Calculated properties

At the r2SCAN level, the (010) surface of AgS2 [P21/c] shows a r2SCAN E$_{ads}$(H$_2$, molecular) of -0.07 eV.